Computed values

Q: What does r2SCAN give for a single palladium atom adsorbed on the silicon-terminated (100) face of PdSi in the MnP structure (ideal bulk-truncated surface) (remark: not checked against measurements; its lowest form is Pd on Si's site plus Si adatom; a lower path may exist; a lower form of the defect may exist; may not be converged with the cell's size; another, rearranged cut of this plane is lower; this ideal face wouldn't be stable in equilibrium)?
A: The ν0 across [010] from the Vineyard formula is 9.6 THz and the magnitude of the imaginary frequency at the saddle point, across [010] is 1.0 THz.

Task: estimate the PBEsol on HSE06 geometries result for a Cr substitutional on Al in α-Al₂O₃ (charge -2, spin 5/2, about C3 symmetry, nucleus: Cr with 3 O at 2.01 Å, part of the defect and with the most spin).
Answer: net spin within the atom's Voronoi cell 4.236 electrons

Task: estimate the rev-vdW-DF2//r2SCAN+rVV10 result for the reaction N-H* + Al2Me6 → N-Al2Me5* + CH4 (first ligand exchange) on β-Si₃N₄(0001) terminated with 6.0 NH₂ and 6.0 NH groups per nm² (cell area 1.50 nm²) (remark: not checked against measurements).
Answer: reaction energy with reactants and products at infinite separation -0.73 eV, net energy change from isolated reactants to isolated products at the most favorable site examined -1.96 eV, ΔE_rxn from separated reactants to products still adsorbed on the surface -0.90 eV and desorption energy E_des of the gaseous product 0.16 eV

Task: estimate the RPBE at r2SCAN's lattice result for a C substitutional on O paired with a C substitutional on O in polar orthorhombic HfO₂ in Pca2₁, No. 29 (charge 0, at a 4-fold site of O, C1 symmetry, local vibrational mode: the 2nd highest of 2, mainly a stretch of Hf-C) (remark: its lab check passed, but had no case like this; may lie within the host's longitudinal optical band).
Answer: ω_harm 783 cm⁻¹